{"formula": "niobium arsenide (NbAs)", "sg": "I41md", "case": "isolated 1.13 nm thick (112) slab, 10 atomic layers, unlike faces with the top one Nb-terminated, with 3.2 O atoms/nm² adsorbed in an ordered layer on the top face", "xc": "RPBE on rescaled r2SCAN geometries", "remark": "this method missed its lab check on elements' work functions", "work function (mean of the top and bottom faces) [eV]": 4.39}
{"formula": "hydroxyl-covered (0001) face of alpha-Al2O3 bearing 15.3 bridged OH groups per square nanometre", "case": "N atom (in C7H11NZr; bonded to 2 C and Zr; accepting an H bond from O) of the adsorbed product of the step O-H* + O-Zr(C5H5)(NMe2)2* → (O)2Zr(C5H5)(NMe2)* + HNMe2 (earlier: ZrCp(NMe2)3 binds at O-H and loses NMe2 as HNMe2), coverage 0.73 per nm²", "xc": "r2SCAN+rVV10", "remark": "the product may have lower forms", "bond length N-C [Å]": 1.45, "bond length N-Zr [Å]": 2.17, "hydrogen-bond length from H to its acceptor (accepted from O) [Å]": 1.59, "height above the adsorbate-free surface's top heavy atom [Å]": 2.3}
{"formula": "gallium nitride (GaN)", "case": "complex formed by Mn incorporated on the Ga sublattice and P incorporated on the N sublattice, charge +1, Cs but nearly C3v symmetry, local vibrational mode: the highest of 3, mainly a stretch of Mn-P, in a phonon gap", "xc": "r2SCAN", "share of the mode's kinetic energy (on the defect's P)": 0.71, "share of the mode's kinetic energy (on a Mn 2.18 Å from the defect's P)": 0.20, "share of the mode's kinetic energy (on a Ga 2.24 Å from the defect's P)": 0.02, "angle of the motion from the c axis (for the defect's P) [degrees]": 4}
{"formula": "bilayer of one GaSe-type AlTe layer on one polar α-In2Se3-type In2S3 layer", "case": "1×1 on 1×1 cells, the polar layer strained to fit, the polar layer's dipole towards GaSe-type AlTe, which lies on its fourfold side", "xc": "rev-vdW-DF2", "remark": "not checked against measurements; sensitive to the choice of valence shells", "interlayer binding energy [meV/Å²]": 16.67, "interlayer spacing between the facing atomic planes [Å]": 3.060}
{"formula": "the aqueous cleavage of the Ge-Ge bond of GeH(GeH3)2-GeH3 (a cluster model of germanium) by F⁻ with NH4⁺", "case": "3 further explicit waters, etchant at 1 mol/L, its parts already together, direct path with no adduct", "xc": "ωB97M-V/SMD//B3LYP-D4", "remark": "this method missed its lab check; the change with temperature is unreliable; ωB97M-V's barriers for Ge and SiGe are far above those from measured etch rates", "Gibbs energy barrier at 80 °C (largest rise from the reactants or any minimum reached first) [kJ/mol]": 167.8, "log10 of the Eyring rate per bond in s⁻¹ (80 °C, 1 mol/L of preassociated etchant)": -12.0}
{"formula": "OH-terminated 4H-SiC(0001) (one OH per surface Si atom)", "case": "band of the bend of OH bonded to Si (7 modes per cell) at the reacting site before the step O-H* + Hf(NMe2)4 → O-Hf(NMe2)3* + HNMe2, 1.0 nm² cell", "xc": "r2SCAN+rVV10", "remark": "an idealized termination", "harmonic wavenumber of the band's lowest mode [cm-1]": 991, "harmonic wavenumber of the band's highest mode [cm-1]": 1044, "harmonic wavenumber (as seen by a field normal to the surface) [cm-1]": 1042, "harmonic wavenumber (as seen by a field parallel to the surface) [cm-1]": 1037}
{"formula": "N/Cu(110) at a coverage of 16.7 atoms/nm²", "case": "recoil ejection of N from the surface, kick along the outward normal to the N atom, which has 4 N-Cu bonds to the surface and lies 0.05 Å below the highest atom, 0.72 nm² cell at 0 K, one trajectory after a recoil of 6.146 eV", "xc": "r2SCAN molecular dynamics", "magnetic moment within the N's atomic spheres (at 6.02 fs) [μB]": 0.36, "magnetic moment within the N's atomic spheres (at 12.94 fs) [μB]": 0.71, "magnetic moment within the N's atomic spheres (at 20.2 fs) [μB]": 1.12, "magnetic moment within the N's atomic spheres (at 32.44 fs) [μB]": 1.62, "magnetic moment within the N's atomic spheres (at 48.85 fs) [μB]": 1.79, "magnetic moment within the N's atomic spheres (at 71.31 fs) [μB]": 1.86}
{"formula": "amorphous indium gallium zinc oxide with an atomic ratio of In:Ga:Zn = 5:1:6", "case": "O atom (bonded to 2 In and 2 Zn; 3.60 Å from the defect) at interstitial H (charge +1; as a hydroxyl; nearest metals Zn at 2.2 Å, In at 2.5 Å, Zn at 2.5 Å, In at 2.5 Å and In at 2.6 Å)", "xc": "LAK on r2SCAN geometries", "remark": "such values missed their lab check; a learned potential made the glass", "quadrupole coupling C_Q of ¹⁷O [MHz]": 3.14}
{"formula": "indium zinc oxide (amorphous, 2 In per 1 Zn)", "case": "Zn atom (bonded to 5 O at 1.94 to 2.16 Å), defect-free, quenched sample 3", "xc": "HSE06 on r2SCAN geometries", "remark": "such values missed their lab check; a learned potential made the glass", "quadrupole coupling C_Q of ⁶⁷Zn [MHz]": -18.2}
{"formula": "ordered Mg0.125Zn0.875Se", "sg": "F-43m", "case": "B incorporated on the Mg sublattice, an ordered alloy, with the pure elements as reservoirs", "xc": "rev-vdW-DF2 with HSE06 band edges", "remark": "not checked against measurements", "formation energy with Fermi level in mid gap [eV]": 3.06, "most stable charge with Fermi level in mid gap [e]": 1}
{"formula": "adsorbate-free CuO(111)", "case": "reaction Cu* + 2 HCl(g) + 2 PMe3(g) → Cu vacancy holding 2 H + CuCl2(PMe3)2(g) at a top Cu atom (originally bonded to 3 O), 1.39 nm² cell", "xc": "RPBE//r2SCAN+rVV10", "remark": "not checked against measurements; another spin state is close in energy; its electronic state is in doubt; r2SCAN+rVV10 distorts this crystal's cell", "overall reaction energy per atom removed [eV]": -2.57}
{"formula": "aqueous cleavage of the Si-Si bond of SiH-Si at a corner of a ten-atom cage cut from silicon and capped with H, as on a (111) face (a cluster model of silicon) by HF with H3O⁺", "case": "3 further explicit waters, etchant at 1 mol/L, its parts already together, direct path with no adduct", "xc": "ωB97M-V/SMD//B3LYP-D4", "remark": "this method missed its lab check", "Gibbs energy barrier at 25 °C (largest rise from the reactants or any minimum reached first) [kJ/mol]": 153.7, "log10 of the Eyring rate per bond in s⁻¹ (25 °C, 1 mol/L of preassociated etchant)": -14.1}
{"formula": "indium zinc oxide (amorphous, 5 In per 1 Zn)", "case": "O atom (neighbours Zn at 1.92 Å (which has 4 O), In at 2.05 Å (5 O), In at 2.12 Å (5 O); 2.47 Å from the defect) at an O vacancy (charge +2; the missing O was bonded to 3 In; nearest metals In at 2.2 Å, In at 2.4 Å, In at 2.7 Å, Zn at 2.9 Å and In at 3.4 Å)", "xc": "r2SCAN with a full core hole", "remark": "such values missed their lab check; a learned potential made the glass", "shift of the onset of the O K-edge absorption (relative to the same atom without the defect) [eV]": -0.52, "shift of the centroid of the O K-edge absorption (relative to the same atom without the defect) [eV]": -0.11}
{"formula": "unmodified aluminum (111)", "case": "ordered monolayer of the carboxylic acid C19H38O2 (R-COOH → RCOO* + ½ H2, R = octadecyl), 4.15 molecules per nm², 2 per cell", "xc": "BEEF-vdW on rev-vdW-DF2 geometries", "remark": "not checked against measurements", "work function of the uncoated surface [eV]": 4.27}
{"formula": "indium gallium oxide (amorphous, 1 In per 2 Ga)", "case": "O atom (bonded to 2 In and 2 Ga; 2.64 Å from the defect) at an O vacancy (charge +2; the missing O was bonded to 3 In and 1 Ga; nearest metals In at 2.3 Å, In at 2.3 Å, Ga at 2.5 Å, In at 2.9 Å and Ga at 3.6 Å)", "xc": "r2SCAN", "remark": "such values missed their lab check; a learned potential made the glass; includes a lasting rearrangement of the glass", "quadrupole coupling C_Q of ¹⁷O [MHz]": 0.82, "field-gradient asymmetry η": 0.70}
{"formula": "elementary step Co(CO)4* ⟶ Co(CO)3* + CO* on CoSi2(111) (Si termination) precovered with 2.7 N(CH3)2/nm²", "case": "1.12 nm² cell", "xc": "rev-vdW-DF2", "Co-C distance in the transition state (breaking bond) [Å]": 2.20, "magnitude of the transition state's imaginary frequency (rigid slab) [cm-1]": 43, "net Bader charge on the adsorbate in the transition state [e]": -1.06, "zero-point correction to the forward barrier [eV]": -0.02}
{"formula": "zirconium disilicide (ZrSi2)", "sg": "Cmcm", "case": "bound C–vacancy pair, with the vacancy on the Zr site,, C next to 3 Si and 1 Zr", "xc": "PBEsol on rescaled r2SCAN geometries", "remark": "not checked against measurements", "binding energy of interstitial C to the vacancy (positive if they attract, without zero-point energy) [eV]": 1.11, "binding energy of interstitial C to the vacancy (positive if they attract, with zero-point energy from r2SCAN) [eV]": 1.12}
{"formula": "surface-hydroxylated m-HfO2(-111) (2.3 OH_t and 2.3 OH_br per nm²)", "case": "C atom (bonded to 3 H and C; one of 2 alike) of intact adsorbed HNEt2, coverage 0.76 per nm²", "xc": "r2SCAN on r2SCAN+rVV10 geometries", "Bader charge of C (ground state) [e]": 0.04, "Bader charge of C (with the core hole, counting its charge) [e]": -1.11, "adsorbate's gain of Bader electrons with the core hole (which overstates the charge transfer)": 0.10, "range of the initial-state C 1s shifts over the like atoms (highest less lowest) [eV]": 0.23}
{"formula": "amorphous indium gallium zinc oxide with an atomic ratio of In:Ga:Zn = 1:3:2", "case": "Zn atom (bonded to 4 O; 3.73 Å from the defect) at an O vacancy (charge 0; the missing O was bonded to 2 In and 1 Ga; nearest metals In at 1.3 Å, In at 1.8 Å, Ga at 2.9 Å, Zn at 3.3 Å and Zn at 3.5 Å)", "xc": "LAK on r2SCAN geometries", "remark": "such values missed their lab check; a learned potential made the glass", "quadrupole coupling C_Q of ⁶⁷Zn [MHz]": 28.7}
{"formula": "NH2O⁻-induced Si–Si bond breaking in water at a SiHF-Si edge position of the H-passivated Si10 cage mimicking Si(100)", "case": "3 further explicit waters, etchant at 1 mol/L, associative path", "xc": "ωB97M-V/C-PCM//B3LYP-D4", "remark": "this method missed its lab check; no saddle was found, so a constrained structure stands in for it", "Gibbs energy of the first transition state relative to the separated reactants (Si-O forms, 25 °C) [kJ/mol]": 23.9}
{"formula": "magnesium oxide (MgO)", "case": "complex formed by Na incorporated on the Mg sublattice and a Mg vacancy, charge -1, spin 1, about C2v symmetry, nucleus: Na with 6 O at 2.21 to 2.25 Å, part of the defect, 2.25 Å from the atom with the most spin", "xc": "PBEsol on HSE06 geometries", "quadrupole coupling eQVzz/h of ²³Na [MHz]": -1.00, "net spin on the atom (in its Voronoi cell) [electrons]": -0.003}
{"formula": "attack by H2O2, with retention of its O–O bond, that ruptures the Zr–O bond of a Zr(OH)3-OZr(OH)3 cluster representing ZrO2 in aqueous medium", "case": "3 further explicit waters, etchant at 1 mol/L, a path on which the metal first binds the new group", "xc": "ωB97M-V/SMD//B3LYP-D4", "remark": "this method missed its lab check; the metal has fewer neighbors than in many solids, so may react far more easily than its film; the metal may hold too few waters; ωB97M-V's barriers on metals are below measured ones; forms with a further bridge, which can be much lower, were left out", "log10 of the Eyring rate per bond in s⁻¹ (25 °C, 1 mol/L of etchant)": 3.4}
{"formula": "titanium (Ti)", "sg": "P63/mmc", "case": "S in an interstitial position, most stable site, S next to 6 Ti, S taken from H2S with release of H2", "xc": "r2SCAN+rVV10 on rescaled r2SCAN geometries", "remark": "not checked against measurements", "solution energy (without zero-point energy) [eV]": -2.02, "solution energy (with zero-point energy from r2SCAN) [eV]": -2.08}
{"formula": "amorphous indium gallium zinc oxide with an atomic ratio of In:Ga:Zn = 10:1:1", "case": "O atom (bonded to 3 In; 3.56 Å from the defect) at an O vacancy (charge 0; the missing O was bonded to 2 In and 1 Ga; nearest metals Ga at 1.5 Å, In at 1.6 Å, In at 2.3 Å, In at 3.2 Å and In at 3.5 Å)", "xc": "LAK on r2SCAN geometries", "remark": "such values missed their lab check; a learned potential made the glass", "quadrupole coupling C_Q of ¹⁷O [MHz]": 4.42}
{"formula": "gas-phase ligand-exchange reaction ReF6 + AlH3 → ReHF5 + AlH2F", "xc": "ωB97M-V//ωB97X-D3(BJ)", "remark": "not checked against measurements; strong spin-orbit coupling is left out", "transition-state enthalpy at 298 K (relative to the separated reactants, doublet path, step 2 of 2) [kJ/mol]": -112.0}
{"formula": "the gas-phase ion-pair formation e⁻ + NbCl4(OtBu) → NbCl4⁻ + OtBu⁺ (rearranged) + e⁻", "xc": "B2GP-PLYP-D3(BJ)//ωB97X-D3(BJ)", "remark": "not checked against measurements", "thermochemical threshold energy at 0 K [eV]": 7.04}
{"formula": "Mn at the Σ3(110) twist GB in bcc Mo", "case": "substituting for Mo, 4.75 solute atoms per nm²", "xc": "r2SCAN + Landauer transport", "remark": "this method missed its lab check on pure metals' clean boundaries; the functionals differ widely on the added resistance; what a magnetic solute adds depends strongly on the functional; may not be converged", "specific resistance of one spin channel alone (spin up) [fΩ m²]": 1.88, "specific resistance of one spin channel alone (spin down) [fΩ m²]": 2.01}
{"formula": "gallium phosphide (GaP)", "sg": "F-43m", "case": "magnesium on the gallium sublattice at the Ga-core 30° Shockley partial dislocation, Burgers vector 1/6⟨112⟩, line along ⟨110⟩, glide plane (111), core structure: glide set, with its core atoms paired along the line, one defect per 15.4 Å of line", "xc": "r2SCAN", "remark": "not checked against measurements; includes the potential of a charged line, which depends on the cell", "transition level above the bulk valence band (+1/-1, at the core) [eV]": 0.73}
{"formula": "amorphous In-Ga-Zn oxide (In:Ga:Zn = 1:4:1)", "case": "O atom (bonded to 2 Ga and 1 Zn; 3.90 Å from the defect) at an O vacancy holding one H (charge -1; as H on metal; the missing O was bonded to 1 In, 1 Ga and 1 Zn; nearest metals Ga at 1.7 Å, In at 2.0 Å, Zn at 2.2 Å, Ga at 3.2 Å and Ga at 3.7 Å)", "xc": "LAK on r2SCAN geometries", "remark": "such values missed their lab check; a learned potential made the glass; metals trap two of the electrons, and in HSE06 such forms are almost never as stable as charge +1", "quadrupole coupling C_Q of ¹⁷O [MHz]": 5.89}
{"formula": "nickel monosilicide (NiSi)", "sg": "Pnma", "case": "Mo randomly substituted for Ni, 6.2 per 100 lattice sites, or 12% of the Ni sites", "xc": "r2SCAN on PBEsol geometries", "remark": "a cell changed shape, which a film might not allow", "rough share of the projected density of states at the Fermi level (on Ni) [%]": 65, "rough share of the projected density of states at the Fermi level (on Si) [%]": 15, "rough share of the projected density of states at the Fermi level (on Mo) [%]": 21}
{"formula": "amorphous HfO2/amorphous SiO2 stack sandwiched between TiN(001) electrodes with 1.7 additional oxygen atoms/nm²", "case": "Ti vacancy (in the electrode's outer plane against the amorphous HfO2; nearest its centre are N at 2.1 Å, N at 2.2 Å and N at 2.2 Å) in a stack", "xc": "PBEsol on r2SCAN geometries", "remark": "atoms' shifts narrowly missed their lab check; one small model of the interface; the stack has a lower, rebuilt form", "initial-state N 1s binding-energy shift caused by the defect (one atom 2.1 Å from the defect's centre) [eV]": -0.54, "initial-state N 1s binding-energy shift caused by the defect (mean over 2 atoms 2.2 Å from the defect's centre, the lower in value of 2 sorts there) [eV]": -0.58, "initial-state N 1s binding-energy shift caused by the defect (one atom 2.2 Å from the defect's centre, the higher in value of 2 sorts there) [eV]": -0.49, "initial-state N 1s binding-energy shift caused by the defect (one atom 2.3 Å from the defect's centre) [eV]": -0.50, "initial-state O 1s binding-energy shift caused by the defect (one atom 2.7 Å from the defect's centre) [eV]": -0.36, "initial-state Ti 2p binding-energy shift caused by the defect (mean over 3 atoms 2.8 Å from the defect's centre) [eV]": 0.09}
{"formula": "S substituting for Ni at the coincidence interface of NiAl(110) with O-terminated α-quartz SiO2(0001)", "case": "one solute atom per 1.74 nm², matched at 15:8 surface cells, rotated by 30°, SiO2 strained by 2.9% and 0.8%", "xc": "RPBE", "remark": "the same calculation in r2SCAN missed its lab check; an idealized interface, with no sites tried inside the SiO2; the partner has distorted; the fracture surfaces are metastable; a lower, rearranged form isn't counted; the conductor would break within itself first; the bare oxygen-rich face may have a lower form", "Rice-Wang change in the work of separation per solute atom (negative if embrittling) (solute on the NiAl fracture surface) [eV]": -1.01}